Within PBEsol, the band of the antisymmetric deformation of GeH3 bonded to Ge (4 modes per cell) at the reacting site after the step Ge2H6(g) → GeH3* + GeH3* (at neighbouring atoms of two dimers in one row (bare Ge and bare Ge)) on Si (001) (2×1 phase, H-capped elsewhere) (A_cell = 2.4 nm²) (remark: not checked against measurements; the product may have lower forms) is found to have an IR intensity per cell with the field normal to the surface of 3.9 km/mol. The band of the symmetric C-H stretch of CH2 bonded to C and N (the higher in wavenumber of 2 such; one mode per cell) at the reacting site after the step O-H* + Hf(NEtMe)4 → O-Hf(NEtMe)3* + HNEtMe on (101)-oriented alpha-cristobalite SiO2 with 4.9 Q3 Si-OH surface sites per nm² (A_cell = 1.6 nm²) was studied in r2SCAN+rVV10 (remark: not checked against measurements; the product may have lower forms), where its IR intensity per cell with the field normal to the surface equals 15 km/mol. Within PBEsol, the band of the bend of OH bonded to Si (2 modes per cell) at the reacting site after the step O-H* + SiMe3(NMe2) → O-SiMe3* + HNMe2 on 4H-SiC(0001) surface with each topmost Si atom terminated by one OH group (A_cell = 1.0 nm²) (remark: not checked against measurements; an idealized termination; the product may have lower forms; rough, from few k-points) is found to have an absolute IR intensity A per cell (E ∥ surface, both directions summed) of 160 km/mol. The band of the antisymmetric Si-H stretch of SiH2 bonded to Ge and Si (one mode per cell) at the reacting site after the step Si2H6(g) → Si2H5* + H* (at neighbouring atoms of two dimers in one row (bare Ge and bare Ge)) on Ge(001)-2×1 surface without adsorbates (A_cell = 2.6 nm²) was studied in PBEsol (remark: not checked against measurements; the product may have lower forms), where its IR intensity per cell with the field normal to the surface equals 0.0 km/mol. Within PBEsol, the band of the skeletal bend at Mo bonded to five C and O (mixed with the skeletal bend at O bonded to C and Hf; skeletal bend at C bonded to Mo and O; the 3rd highest in wavenumber of 3 such; one mode per cell) at the reacting site after the step Mo(CO)6 → Mo(CO)5* + CO on hydroxylated m-HfO2(-111) (2.3 terminal OH and 2.3 μ-OH per nm²) (A_cell = 1.3 nm²) (remark: not checked against measurements; the product may have lower forms; rough, from few k-points) is found to have an absolute IR intensity A per cell (E ∥ surface, both directions summed) of 7.0 km/mol. The band of the rock of NH2 bonded to Si (the higher in wavenumber of 2 such; 5 modes per cell) at the reacting site after the step N-MoF5* + N2H4 → N-MoF4(NHNH2)* + HF (earlier: MoF6 binds at N-H and loses F as HF; one surface proton had also moved) on β-Si3N4(0001) surface terminated with 6.0 NH2 and 6.0 NH per nm² (A_cell = 1.5 nm²) was studied in PBEsol (remark: not checked against measurements; the product may have lower forms; less sure, as it couples to atoms that were held), where its IR intensity per cell with the field normal to the surface equals 9.1 km/mol. Within PBEsol, the band of the Al-F stretch of F bonded to Al (mixed with the motion of the slab's own bonds; the higher in wavenumber of 2 such; one mode per cell) on fluorinated α-Al2O3(1-102), with 8.2 terminal F and 8.2 bridging F per nm² (A_cell = 1.2 nm²) (remark: not checked against measurements; rough, from few k-points) is found to have an absolute IR intensity A per cell (E ∥ surface, both directions summed) of 4.6 km/mol. Within PBEsol, the band of the C-C stretch of CH bonded to two C (mixed with the C-C stretch of CH bonded to two C and Cu; the 2nd highest in wavenumber of 3 such; one mode per cell) at the reacting site after the step aniline → NHPh* + H* (aniline dissociates at a bond to H) on clean Cu(111) (A_cell = 0.9 nm²) (remark: not checked against measurements; the product may have lower forms) is found to have an IR intensity per cell with the field normal to the surface of 0.0 km/mol. Within PBEsol, the band of the N-H stretch of weakly hydrogen-bonded NH bonded to three Al (2 modes per cell) at the reacting site before the step N-H* + HfCl4 → N-HfCl3* + HCl on AlN(10-10) passivated with one NH2 group on every outermost Al and one H atom on every outermost N (A_cell = 0.9 nm²) (remark: not checked against measurements) is found to have an IR intensity per cell with the field normal to the surface of 47 km/mol. The band of the S-H stretch of SH2 bonded to Zn (the 4th highest in wavenumber of 6 such; one mode per cell) on zinc-blende ZnS(110), with one H2S for each top Zn, a third of them split into SH and H (1.2 nm² cell) was studied in PBEsol (remark: not checked against measurements), where its IR intensity per cell with the field normal to the surface equals 2.6 km/mol.